First-principles data

## TeTi$_3$ (Pm$\bar{3}$n), +2% [001] uniaxial strain
PET-MAD-S 1.6 (machine-learned potential) results
strain energy: 3.920 meV per atom
uniaxial tensile stress (negative in compression): 3.572 GPa

## Ba$_2$BiCu$_4$Sn$_3$ (P$\bar{4}$m2), biaxially strained by +2% in the (100) plane, cell otherwise fixed
DFT (PBEsol) results
strain energy: 7.953 meV per atom
mean in-plane stress σ$_∥$ (positive = tensile): 2.551 GPa

## La$_2$Pt$_3$Sn$_4$Zn (P$\bar{4}$m2), biaxially strained by +3% in the (001) plane, cell otherwise fixed
DFT (r2SCAN) results
remark: doubtful
strain energy: 25.52 meV per atom

## ordered Nb$_3$In$_{0.25}$Al$_{0.75}$ (Pmmm), +1.5% [010] uniaxial strain
DFT (PBEsol) results
strain energy: 1.816 meV per atom
uniaxial tensile stress (negative in compression): 2.998 GPa

## ordered HfTe$_{0.25}$Se$_{0.75}$ (C2), (010) biaxial strain, ε = +1.6%
SCAN+rVV10 results
strain energy: 7.425 meV per atom
mean in-plane stress σ$_∥$ (positive = tensile): 3.631 GPa

## HfInRhRu (P$\bar{4}$3m), (111) biaxial strain, ε = +1.5%
PET-OMAD-S (machine-learned potential) results
strain energy: 7.718 meV per atom
mean in-plane stress σ$_∥$ (positive = tensile): 4.965 GPa

## ordered PbS$_{0.4}$Se$_{0.2}$Te$_{0.4}$ (I4mm), biaxially strained by +2.4% in the (110) plane, cell otherwise fixed
DFT (PBEsol) results
strain energy: 10.15 meV per atom
mean in-plane stress σ$_∥$ (positive = tensile): 2.156 GPa

## In5GaAs2Sb4 (Cm), +0.5% biaxial strain in the (010) plane
PET-OMat-S (machine-learned potential) results
strain energy: 0.426 meV per atom
mean in-plane stress σ$_∥$ (positive = tensile): 0.409 GPa

## hexagonal-diamond Ge, +3% shear deformation between [0001] and [1$\bar{1}$00]
DFT (r2SCAN) results
strain energy: 2.839 meV per atom
stress in shear: 1.316 GPa

## MgWN2 (P63/mmc), +2% biaxial strain in the (0001) plane
MACE-MPA-0 (machine-learned potential) results
strain energy: 9.911 meV per atom
mean in-plane stress σ$_∥$ (positive = tensile): 7.563 GPa

## Cd5Zn2Se2Te5 (R3m), +2.4% uniaxial strain along [0001]
DFT (PBEsol) results
strain energy: 3.178 meV per atom
uniaxial tensile stress (negative in compression): 1.480 GPa

## Br$_6$RuTi (P$\bar{3}$1m), (0001) biaxial strain, ε = -0.5%
r2SCAN+rVV10 results
strain energy: 0.264 meV per atom
mean in-plane stress σ$_∥$ (positive = tensile): -0.174 GPa

## F$_2$NpO$_2$ (R$\bar{3}$m), +3% uniaxial deformation along [11$\bar{2}$0], cell otherwise fixed
MACE-MPA-0+D3(BJ) (machine-learned potential) results
strain energy: 6.818 meV per atom
uniaxial tensile stress (negative in compression): 4.580 GPa

## MgCdHg4S6 (Cm), -0.8% uniaxial strain along [100]
PET-OMat-S (machine-learned potential) results
strain energy: 0.239 meV per atom
uniaxial tensile stress (negative in compression): -0.363 GPa

## Ag$_2$Au$_5$Mg (I4/mmm), (100) biaxial strain, ε = +0.75%
PET-OMAD-S (machine-learned potential) results
strain energy: 0.728 meV per atom
mean in-plane stress σ$_∥$ (positive = tensile): 0.916 GPa

## NaBiTi2O6 (R3), +2.4% biaxial strain in the (0001) plane, other dimensions held
DFT (r2SCAN) results
strain energy: 13.59 meV per atom
mean in-plane stress σ$_∥$ (positive = tensile): 7.654 GPa

## MoTa$_7$ (R$\bar{3}$m), +3.6% uniaxial deformation along [1$\bar{1}$00], cell otherwise fixed
PET-OMat-S (machine-learned potential) results
strain energy: 16.30 meV per atom
uniaxial tensile stress (negative in compression): 7.894 GPa

## Al$_3$Ru$_2$ (I4/mmm), +1.5% [100] uniaxial strain
SevenNet-l3i5 (machine-learned potential) results
strain energy: 0.732 meV per atom
uniaxial tensile stress (negative in compression): 1.067 GPa

## AlTiZn (P6$_3$/mmc), -1% [1$\bar{1}$00] uniaxial strain
DFT (LDA) results
strain energy: 1.083 meV per atom
uniaxial tensile stress (negative in compression): -2.219 GPa

## AgKO$_2$ (Pmmm), (001) biaxial strain, ε = -3%
PET-MAD-S 1.6 (machine-learned potential) results
strain energy: 12.72 meV per atom
mean in-plane stress σ$_∥$ (positive = tensile): -4.565 GPa

## inverse Heusler Fe2CoSi (F-43m), +1% biaxial strain in the (001) plane
PET-OMat-S (machine-learned potential) results
strain energy: 1.908 meV per atom
mean in-plane stress σ$_∥$ (positive = tensile): 2.749 GPa

## Ag$_3$Au$_4$Pd (I4/mmm), (001) biaxial strain, ε = +2.4%
SevenNet-l3i5 (machine-learned potential) results
strain energy: 4.619 meV per atom
mean in-plane stress σ$_∥$ (positive = tensile): 1.594 GPa

## ordered W$_{0.5}$Mo$_{0.5}$O$_3$ (R3m), (0001) biaxial strain, ε = -1.5%
DFT (PBEsol) results
strain energy: 4.759 meV per atom
mean in-plane stress σ$_∥$ (positive = tensile): -3.579 GPa

## 3R-MoS$_2$, +4.5% shear deformation between [1$\bar{1}$00] and [0001]
PET-OMAD-S+D3(BJ) (machine-learned potential) results
strain energy: 3.468 meV per atom
stress in shear: 1.634 GPa